Simulation summary

At the DD-RSH-CAM level, Sc2SiGeS6 in R3, rhombohedral shows a calculated lowest direct bandgap of 2.523 eV.